compound, symmetry, case, functional, remark, result
α-quartz silicon(IV) oxide, P3221, "Zr-for-Si substitution next to the O self-interstitial, charge +2, spin 1, about C1 symmetry, nucleus: O with 1 O at 1.22 Å and 1 Si at 1.91 Å, 1.22 Å from the atom with the most spin", DFT-HSE06, -, ¹⁷O Fermi contact term -45.0 MHz; electron–nuclear dipolar coupling constant T for ¹⁷O (A∥ = A_iso + 2T) 33.6 MHz; ¹⁷O nuclear quadrupole coupling e²Qq/h -10.1 MHz; EFG asymmetry parameter η 0.22; local spin population from Voronoi analysis 0.712 electrons; s-projected spin magnetization within the atom's PAW sphere 0.014 electrons
sapphire (aluminum(III) oxide), -, "oxygen divacancy, charge +1, spin 1/2, about Ci symmetry, nucleus: O with 4 Al at 1.87 to 1.96 Å, 3.22 Å from the atom with the most spin, mean of 2 alike", DD-PBE0 on HSE06 geometries, -, ¹⁷O Fermi contact term -15.2 MHz; electron–nuclear dipolar coupling constant T for ¹⁷O (A∥ = A_iso + 2T) -2.94 MHz; ¹⁷O nuclear quadrupole coupling e²Qq/h 2.88 MHz; local spin population from Voronoi analysis 0.024 electrons
ferroelectric orthorhombic hafnium(IV) oxide, -, "Hf monovacancy, charge -1, spin 1/2, about C1 symmetry, nucleus: O with 1 O at 1.32 Å and 2 Hf at 2.26 to 2.39 Å, 1.32 Å from the atom with the most spin", DFT-HSE06, the state is in doubt; the electron may be partly the host's own, ¹⁷O Fermi contact term -38.3 MHz; electron–nuclear dipolar coupling constant T for ¹⁷O (A∥ = A_iso + 2T) -58.7 MHz; ¹⁷O nuclear quadrupole coupling e²Qq/h -14.4 MHz; EFG asymmetry parameter η 0.70; local spin population from Voronoi analysis 0.325 electrons; s-projected spin magnetization within the atom's PAW sphere 0.006 electrons
HfZrO4 (hafnium zirconate), Pc, "Al-for-Hf substitution next to an O monovacancy, polar orthorhombic phase, Hf and Zr in alternate (001) planes, charge +2, spin 1/2, on the O site with 2 Hf and 2 Zr at a mean 2.19 Å, about C1 symmetry, nucleus: O with 2 Hf at 2.05 to 2.25 Å and 1 Zr at 2.10 Å, 2.62 Å from the atom with the most spin", PBEsol on HSE06 geometries, -, ¹⁷O Fermi contact term -11.4 MHz; electron–nuclear dipolar coupling constant T for ¹⁷O (A∥ = A_iso + 2T) -14.6 MHz; ¹⁷O nuclear quadrupole coupling e²Qq/h 1.65 MHz; local spin population from Voronoi analysis 0.092 electrons
InGaZnO4, P2/m, "Al on Ga's site next to Zn on Ga's site, Ga and Zn ordered in rows, charge 0, spin 1/2, about Cs symmetry, nucleus: O with 1 Al at 1.93 Å and 3 Zn at 1.99 to 2.00 Å, 2.51 Å from the atom with the most spin", DFT-HSE06, -, ¹⁷O Fermi contact term -17.2 MHz; electron–nuclear dipolar coupling constant T for ¹⁷O (A∥ = A_iso + 2T) -18.5 MHz; ¹⁷O nuclear quadrupole coupling e²Qq/h -2.80 MHz; EFG asymmetry parameter η 0.01; local spin population from Voronoi analysis 0.106 electrons; s-projected spin magnetization within the atom's PAW sphere 0.003 electrons
monoclinic zirconium(IV) oxide, P21/c, "As-for-Zr substitution, charge 0, spin 1/2, about C1 symmetry, nucleus: O with 1 As at 1.79 Å and 2 Zr at 2.14 to 2.16 Å, 1.79 Å from the atom with the most spin", DD-PBE0 on HSE06 geometries, this charge is never the stable one, ¹⁷O Fermi contact term -1.01 MHz; electron–nuclear dipolar coupling constant T for ¹⁷O (A∥ = A_iso + 2T) -7.10 MHz; ¹⁷O nuclear quadrupole coupling e²Qq/h -5.40 MHz; local spin population from Voronoi analysis 0.037 electrons
β-gallium sesquioxide, -, "P-for-O substitution, charge 0, spin 1/2, on the O site with 3 Ga at a mean 1.91 Å, about Cs symmetry, nucleus: O with 3 Ga at 1.85 to 1.95 Å, 2.83 Å from the atom with the most spin, mean of 2 alike", PBEsol on HSE06 geometries, this charge is never the stable one, ¹⁷O Fermi contact term -31.6 MHz; electron–nuclear dipolar coupling constant T for ¹⁷O (A∥ = A_iso + 2T) -9.82 MHz; ¹⁷O nuclear quadrupole coupling e²Qq/h 5.03 MHz; local spin population from Voronoi analysis 0.067 electrons
anatase TiO2, I41/amd, "Cu on Ti's site, charge 0, spin 3/2, about C2v symmetry, nucleus: O with 2 Ti at 1.88 to 1.96 Å and 1 Cu at 1.96 Å, 1.96 Å from the atom with the most spin, mean of 2 alike", DD-PBE0 on HSE06 geometries, "a lower, rearranged state exists", ¹⁷O Fermi contact term -22.7 MHz; electron–nuclear dipolar coupling constant T for ¹⁷O (A∥ = A_iso + 2T) -7.42 MHz; ¹⁷O nuclear quadrupole coupling e²Qq/h -3.83 MHz; local spin population from Voronoi analysis 0.133 electrons
rutile tin(IV) oxide, -, "Sn monovacancy, charge -3, spin 1/2, about C1 symmetry, nucleus: O with 3 Sn at 2.07 to 2.08 Å, 2.61 Å from the atom with the most spin", DFT-HSE06, -, ¹⁷O Fermi contact term -13.4 MHz; electron–nuclear dipolar coupling constant T for ¹⁷O (A∥ = A_iso + 2T) -12.1 MHz; ¹⁷O nuclear quadrupole coupling e²Qq/h 5.79 MHz; EFG asymmetry parameter η 0.11; local spin population from Voronoi analysis 0.065 electrons; s-projected spin magnetization within the atom's PAW sphere 0.002 electrons
bixbyite diindium trioxide, Ia-3, "Na-for-In substitution, charge -1, spin 1/2, on the In site with 6 O at a mean 2.18 Å, about C1 symmetry, nucleus: O with 4 In at 2.13 to 2.25 Å, 2.69 Å from the atom with the most spin", DD-PBE0 on HSE06 geometries, this charge is never the stable one, ¹⁷O Fermi contact term -4.96 MHz; electron–nuclear dipolar coupling constant T for ¹⁷O (A∥ = A_iso + 2T) -11.1 MHz; ¹⁷O nuclear quadrupole coupling e²Qq/h -2.08 MHz; local spin population from Voronoi analysis 0.060 electrons